{"compound": "tetragonal AgSc2CSn", "space_group": "P4/mmm", "method": "PBEsol", "density of electronic states g(E) within roughly 0.2 eV on either side of the Fermi level [states/eV per atom]": 0.403}
{"compound": "orthorhombic LaNi4Si", "space_group": "Cmmm", "system": "on the lattice of LaNi4Co", "method": "BLYP", "density of electronic states g(E) within roughly 0.2 eV on either side of the Fermi level [states/eV per atom]": 0.626}